First-principles data

La3MnAlS7 [P63] / r2SCAN / average on-site plus induced spin moment μ_s per Mn 4.91 μB
Ti2VIr [P42/mmc] / r2SCAN / average on-site plus induced spin moment μ_s per Ti 0.35 μB
CaCoF4 [No. 88] / r2SCAN+U / average on-site plus induced spin moment μ_s per Co 3 μB
Heusler compound Ru2CrSi / r2SCAN / average on-site plus induced spin moment μ_s per Cr 2.06 μB
MgVGe [No. 129] / r2SCAN (remark: With all its spins parallel, the crystal lies 51 meV per spin above this order in r2SCAN, which is far less than in the model. So its spins don't follow the model, and none of these values can be relied on) / average on-site plus induced spin moment μ_s per V 1.1 μB
TcHBrCl6 [No. 1] / r2SCAN+rVV10 / average on-site plus induced spin moment μ_s per Tc 3 μB
NaOsO2F2 [P21/c] / r2SCAN / average on-site plus induced spin moment μ_s per Os 1.89 μB
RbLiTcCl6 [P-31c] / r2SCAN+rVV10 / average on-site plus induced spin moment μ_s per Tc 3 μB
Na2MgMn2O6 [No. 148] / r2SCAN+U / average on-site plus induced spin moment μ_s per Mn 3 μB
Cr3P [No. 223] / r2SCAN (remark: With all its spins parallel, the crystal lies 0.16 meV per spin above this order in r2SCAN, which is far less than in the model. So its spins don't follow the model, and none of these values can be relied on) / average on-site plus induced spin moment μ_s per Cr 0.28 μB
Ca2AlCrO5 [No. 46] / r2SCAN / average on-site plus induced spin moment μ_s per Cr 2.93 μB
K2MnCr2Se6 [No. 12] / r2SCAN+rVV10 / average on-site plus induced spin moment μ_s per Mn 3 μB / average on-site plus induced spin moment μ_s per Cr 3 μB
Zr2Co2Au [No. 127] / r2SCAN / average on-site plus induced spin moment μ_s per Co 0.77 μB
RbIrF6 [No. 166] / r2SCAN / average on-site plus induced spin moment μ_s per Ir 2 μB
V2PtGe [No. 123] / r2SCAN (remark: With all its spins parallel, the crystal lies 148 meV per spin above this order in r2SCAN, which is far less than in the model. So its spins don't follow the model, and none of these values can be relied on) / average on-site plus induced spin moment μ_s per V 1.6 μB
Ba2AlMoO6 [I4/mmm] / r2SCAN+U / average on-site plus induced spin moment μ_s per Mo 1 μB
KNa4Pd3F12 [No. 204] / r2SCAN / average on-site plus induced spin moment μ_s per Pd 0.33 μB
Ba2InRhO6 [No. 225] / r2SCAN / average on-site plus induced spin moment μ_s per Rh 1.99 μB
antifluorite K2ReBr6 / r2SCAN+rVV10 / average on-site plus induced spin moment μ_s per Re 3 μB
Cr2SeS2 [No. 71] / r2SCAN / average on-site plus induced spin moment μ_s per Cr 3 μB
CoSiF6·6H2O [No. 2] / r2SCAN+U+rVV10 / average on-site plus induced spin moment μ_s per Co 3 μB
NiPdUO6 [No. 102] / r2SCAN+U / average on-site plus induced spin moment μ_s per Ni 2 μB
CaFeRhC2 [No. 119] / r2SCAN / average on-site plus induced spin moment μ_s per Fe 0.95 μB
K2CrSe3 [No. 15] / r2SCAN+rVV10 / average on-site plus induced spin moment μ_s per Cr 2 μB
Eu2ZnCoO2S2 [No. 156] / r2SCAN+U / average on-site plus induced spin moment μ_s per Co 2.8 μB
YTi6Sn4 [No. 166] / r2SCAN / average on-site plus induced spin moment μ_s per Ti 1.09 μB
VRe2O9 [Cmc21] / r2SCAN+U+rVV10 / average on-site plus induced spin moment μ_s per V 1 μB
LiRa2Fe2N3 [No. 15] / r2SCAN / average on-site plus induced spin moment μ_s per Fe 3.03 μB
K4CoMo4O15 [No. 2] / r2SCAN+U / average on-site plus induced spin moment μ_s per Co 3 μB
Mn3Al9Si [P63/mmc] / r2SCAN / average on-site plus induced spin moment μ_s per Mn 1.77 μB
FrGdTe4 [P4/nbm] / r2SCAN+rVV10 / average on-site plus induced spin moment μ_s per Gd 7 μB
VMo2NiP4 [No. 164] / r2SCAN / average on-site plus induced spin moment μ_s per V 0.94 μB